First-principles data

rhombohedral iron scandium bromide (FeSc₇Br₁₂) [R-3] | r2SCAN+rVV10 | distance between the nearest iron and scandium atoms 2.40 Å | distance between the nearest scandium and bromine atoms 2.66 Å
orthorhombic yttrium molybdenum nitride (YMoN₃) [Cmcm] | DFT-r2SCAN | C11 316 GPa | C12 120 GPa | C13 103 GPa | C22 230 GPa | C23 60.4 GPa | C33 301 GPa
orthorhombic cesium lutetium zinc selenide (CsLuZnSe₃) [Cmcm] | r2SCAN+rVV10 | electron effective mass along [100] 0.23 m_0 | conduction-band effective mass along c 1.2 m_0 | electron effective mass along the b axis 2.1 m_0
ZrTaN [P4/nmm] | DFT-HSE06 | computed band gap 0.0 eV